crystal & symmetry & functional & zero-frequency electronic refractive index & high-frequency dielectric constant & optical constant n at 589 nm & optical birefringence (λ → ∞) & double refraction for 589 nm light & V-number \\
\hline
triclinic C$_9$H$_{10}$ClN$_3$O$_5$Ru & No. 2 & r2SCAN+rVV10 shifted to the HSE06 gap & 1.84 & 3.37 & 1.90 & 0.228 & 0.304 & 15 \\
monoclinic C$_5$H$_6$O$_4$Zn & No. 13 & r2SCAN+rVV10 shifted to the HSE06 gap & 1.61 & 2.61 & 1.63 & 0.091 & 0.095 & 62 \\
triclinic Gd$_3$UO$_7$ & No. 2 & r2SCAN+U shifted to the HSE06 gap & 2.04 & 4.17 & 2.08 & 0.084 & 0.088 & 36 \\
triclinic C$_{18}$H$_{20}$N$_4$NiO$_6$ & No. 2 & r2SCAN+rVV10 shifted to the HSE06 gap & 1.75 & 3.05 & 1.78 & 0.303 & 0.336 & 29 \\